DFT results

| Formula | Symmetry | System | Theory | Work function [eV] |
|---|---|---|---|---|
| LiTl | Pm-3m | (110) surface, 16.9 Å film | rev-vdW-DF2 | 3.8 |
| ordered Sr0.5Ca0.5Ga | - | thin film exposing the (010) face, ≈8-Å-thick layer with the outermost Ca substituted by Cd, indices in the ordered crystal's lattice basis | r²SCAN | 3.4 |
| Cu4Pt3(101) slab | I4/mmm, No. 139 | 8.2-Å-thick slab | optB88-vdW | 5.2 |
| Se6TaTiZr | - | ultrathin sheet | r²SCAN | 5.2 |